- InAl3P4 [P-43m], Cr on Al's site, an ordered alloy: HSE06 hybrid DFT (remark: less sure for a partly filled d or f shell; a charge may not be stable; the host's gap may be too narrow; this method missed its lab check) transition level above valence band (-1/-2) 2.38 eV, transition level below conduction band (-1/-2) 0.02 eV
- Ni2Al3 [P-3m1], Sb diffusion via vacancies, substitutional on the Al site, paired with an Al vacancy, chemical potentials limited by the elemental phases or spontaneous vacancy formation, competing compounds neglected: r2SCAN meta-GGA (remark: this method missed its lab check; an upper bound; diffusion in real samples may be far faster) activation energy of diffusion with equilibrium vacancies (Ni-rich) 2.81 eV, activation energy of diffusion with equilibrium vacancies (Al-rich) 3.87 eV
- NbN [P-6m2], Ir_{N} defect, chemical potentials bounded by the elemental phases or spontaneous vacancy formation, competing compounds not considered: PBEsol on r2SCAN geometries (remark: not checked against measurements) solution energy (Nb-rich, Ir from bulk Ir) 7.06 eV, solution energy (N-rich, Ir from bulk Ir) 9.72 eV
- Co(0001) clean surface, reaction ZnEt* → Zn* + Et* (further dissociation; following ZnEt2 → ZnEt* + Et*; the grafted Zn is bonded to three Co of the surface), surface supercell of 0.84 nm²: r2SCAN+rVV10 (remark: not checked against measurements) reaction energy 0.23 eV, reaction energy (to the product, at the best site found) 0.12 eV